At the PBEsol + spin-orbit coupling level, BiBa3O (Pm-3m) shows a room-temperature resistivity of 41.0 μΩ·cm.